Simulation summary

| formula | space group | functional | result |
|---|---|---|---|
| La2Rh3PdP4 | P-4m2, tetragonal | DFT-r2SCAN | La 5d electron count per atom (filled states) 2.3; mean energy of the filled lanthanum 5d states measured from the Fermi level -3.06 eV; La 4f electron count per atom (filled states) 0.2; mean energy of the filled lanthanum 4f states measured from the Fermi level -2.14 eV; Rh 4d electron count per atom (filled states) 8.3; mean energy of the filled rhodium 4d states measured from the Fermi level -3.17 eV |
| AgVF6 | C2/m | r2SCAN shifted to the HSE06 gap | index of refraction at 589 nm for light polarized 20° from the c-axis 2.31; b-axis refractive index at 589 nm 2.63; refractive index at 589 nm in a direction 47° from the a axis 2.63 |
| YRhB4 | Pbam, orthorhombic | DFT-r2SCAN | real part of the dielectric function at 633 nm 9.8; imaginary part of the dielectric constant at a wavelength of 633 nm 15 |
| Nb3Rh4Cu | Pmma | DFT-r2SCAN | mean atomic volume 14.9 Å³ per atom |
| Rb2LaCeTe4 | P2/m, monoclinic | r2SCAN+rVV10 | calculated E_gap 1.06 eV |
| Ti3ZnC2 MAX phase | - | DFT-r2SCAN | volume-specific absorption cross-section σ_abs/V of a small sphere in H₂O (400–700 nm) 13 μm²/μm³; volume-specific absorption cross-section σ_abs/V of a small sphere in H₂O (700–1350 nm) 7.7 μm²/μm³ |
| TiAl28 | I-43m | DFT-r2SCAN | average Bader charge of Ti 1.10 e; average Bader charge of Al -0.04 e |
| Y(IO3)3 | P21/c, monoclinic | DFT-r2SCAN | shortest I–O bond length 1.80 angstrom; shortest Y–O bond length 2.29 angstrom |
| CaLaAg4 | Imm2, orthorhombic | DFT-r2SCAN | La 5d electron count per atom (filled states) 2.4; mean energy of the filled lanthanum 5d states measured from the Fermi level -2.12 eV; La 4f electron count per atom (filled states) 0.1; mean energy of the filled lanthanum 4f states measured from the Fermi level -1.96 eV; Ag 4d electron count per atom (filled states) 9.8; mean energy of the filled silver 4d states measured from the Fermi level -5.09 eV |
| Y2Ni3 | Immm, orthorhombic | DFT-r2SCAN | reflectivity for light of wavelength 450 nm 55 %; reflectivity for light of wavelength 550 nm 58 %; reflectivity for light of wavelength 633 nm 59 %; reflectivity for light of wavelength 650 nm 59 % |
| GaTeI | Pmn21, orthorhombic | r2SCAN shifted to the HSE06 gap + SOC | refractive index n (λ → ∞) 2.59; ion-clamped dielectric constant 6.70; n at 589 nm 2.92; long-wavelength Δn 0.068; optical birefringence at 589 nm 0.196; photon energy hν at the 1 per micron onset of direct absorption 2.31 eV |
| CaZn10Ga2 | Fmmm, orthorhombic | DFT-r2SCAN | mean atomic volume 15.8 Å³ per atom |
| Ba3Ce2PuO9 | P-3m1, trigonal | DFT-r2SCAN | formation enthalpy -3.35 eV atom⁻¹ |
| C24H42Br2N2S2Si2 | P-1, triclinic | r2SCAN+rVV10 shifted to the HSE06 gap | refractive index n (λ → ∞) 1.76; ion-clamped dielectric constant 3.09; n at 589 nm 1.81; long-wavelength Δn 0.239; optical birefringence at 589 nm 0.325; Abbe no. 15 |
| Ag3Sb4F24 | I-43d, cubic | DFT-r2SCAN | Ag 4d projected DOS at the Fermi level (states/eV per Ag atom) 3.15; Sb 5s projected DOS at the Fermi level (states/eV per Sb atom) 0.013; Sb 5p projected DOS at the Fermi level (states/eV per Sb atom) 0.013; F 2p projected DOS at the Fermi level (states/eV per F atom) 0.086 |
| KSbSiS4 | P21/c, monoclinic | r2SCAN+rVV10 | Vzz at the K nucleus 1.17 ×10²¹ V/m²; EFG asymmetry (K) 0.40; abs(CQ) for K 1.70 MHz; highest K NQR frequency 0.872 MHz; Vzz at the Sb nucleus -14.8 ×10²¹ V/m²; EFG asymmetry (Sb) 0.09 |
| Mn13Fe2 | P-1, triclinic | DFT-r2SCAN | formation enthalpy 0.04 eV atom⁻¹ |
| KEuAsO4 | P21/m, monoclinic | DFT-r2SCAN | shortest As–O bond length 1.69 angstrom; shortest Eu–O bond length 2.48 angstrom; shortest K–O bond length 2.76 angstrom |
| Hf2TcIr | Fm-3m | DFT-r2SCAN | free-carrier plasma frequency 3.36 eV; root-mean-square Fermi velocity 6.85 ×10⁵ m/s; bulk resistivity × electron mean free path 31.9 ×10⁻¹⁶ Ω m² |
| Y2FeCoSi2 | P-4m2, tetragonal | DFT-r2SCAN | rigidity modulus 66.5 GPa; elastic modulus (E) 161 GPa; Poisson's ratio σ 0.21; calculated density 5.47 g/cm^3; bulk modulus 91.1 GPa; universal elastic anisotropy index 0.56 |
| Cm2AsSe | R-3m | r2SCAN+rVV10 | DOS at EF 0.41 per eV per atom |
| Nb4AlGeC2 | P-6m2, hexagonal | DFT-r2SCAN | formation enthalpy -0.58 eV atom⁻¹ |
| MgAlB14 | Imma | DFT-r2SCAN | L* value 55; CIELAB a* 1; yellowness (b*) -8; metric chroma C*ab 8 |
| RbAlP2Se7 | C2, monoclinic | r2SCAN+rVV10 | mean Bader atomic volume of rubidium 29.8 Å^3; mean Bader atomic volume of aluminum 5.6 Å^3; mean Bader atomic volume of phosphorus 15.1 Å^3; mean Bader atomic volume of selenium 34.0 Å^3 |